Computed values

## Ba3Sb2P in P-62m
DFT (r2SCAN) results
formation energy: -1.22 eV atom⁻¹

## Ta$_2$V$_3$Re$_6$Si in Amm2, no. 38
PET-MAD-S 1.6 (machine-learned potential) results
formation energy: -0.37 eV atom⁻¹